Computed values

compound, symmetry, functional, remark, result, experimental value
ZnO, P6_3mc, r2SCAN, -, electronic dielectric constant 4.48; ε0 − ε∞ 4.74; refr. index 2.12; birefringence Δn 0.001; below-gap reflectance 0.128; electronic polarizability volume 3.03 Å³ per formula unit, "ZnO (hexagonal, P63mc): refractive index = 2.02 (anisotropic), size of the birefringence = 0.016 (at 589 nm); ZnO (wurtzite, P63mc): electronic permittivity = 3.75"
Pb4Cu(SO4)2(OH)6, P-1, HSE06, -, electronic dielectric constant 3.35; refr. index 1.83; birefringence Δn 0.056; below-gap reflectance 0.086; electronic polarizability volume 34.7 Å³ per formula unit, "refractive index = 1.909 (chenite, single crystal, at 589 nm, middle principal value)"
NbO2, I41/a, HSE06, -, electronic dielectric constant 7.84; refr. index 2.80; birefringence Δn 0.243; below-gap reflectance 0.224; electronic polarizability volume 5.83 Å³ per formula unit, "NbO2 (low-temperature phase (distorted rutile), I41/a): electronic permittivity = 7.2 (in the basal plane, 298 K, IR reflectance oscillator fit)"
CaAgBiF6, P4_2nm, r2SCAN, has imaginary modes, electronic dielectric constant 2.53; refr. index 1.59; birefringence Δn 0.053; below-gap reflectance 0.052; electronic polarizability volume 12.5 Å³ per formula unit; frequency of the highest polar LO mode 478 cm-1, -
Ca4P6N12S, I-43m, r2SCAN, -, electronic dielectric constant 3.78; ε0 − ε∞ 7.09; refr. index 1.94; birefringence Δn 0.000; below-gap reflectance 0.103; electronic polarizability volume 37.3 Å³ per formula unit, -
TlF, Pbcm, HSE06, -, electronic dielectric constant 4.31; refr. index 2.08; birefringence Δn 0.059; below-gap reflectance 0.122; electronic polarizability volume 5.12 Å³ per formula unit, refractive index = 2.055 (at 589 nm)
KReO4, I4_1/a, HSE06, -, electronic dielectric constant 2.59; refr. index 1.61; birefringence Δn 0.037; below-gap reflectance 0.055; electronic polarizability volume 8.39 Å³ per formula unit, "refractive index = 1.643 (tetragonal, at 589 nm)"
Mg3SiO4F2, Pnma, HSE06, -, electronic dielectric constant 2.42; refr. index 1.55; birefringence Δn 0.024; below-gap reflectance 0.047; electronic polarizability volume 8.05 Å³ per formula unit, "refractive index = 1.573 (norbergite, at 589 nm)"
CuMg14AlO16, Pmmm, HSE06, -, electronic dielectric constant 3.12; refr. index 1.77; birefringence Δn 0.010; below-gap reflectance 0.077; electronic polarizability volume 29.4 Å³ per formula unit, -
V2SiO5, Fddd, HSE06, -, electronic dielectric constant 3.86; refr. index 1.97; birefringence Δn 0.108; below-gap reflectance 0.106; electronic polarizability volume 10.5 Å³ per formula unit, -
BaNiIrO6, P312, HSE06, -, electronic dielectric constant 6.66; refr. index 2.58; birefringence Δn 0.887; below-gap reflectance 0.195; electronic polarizability volume 19.9 Å³ per formula unit, -
PbGaO(BO3), Pnma, r2SCAN, -, electronic dielectric constant 4.05; ε0 − ε∞ 8.41; refr. index 2.01; birefringence Δn 0.120; below-gap reflectance 0.113; electronic polarizability volume 10.4 Å³ per formula unit, -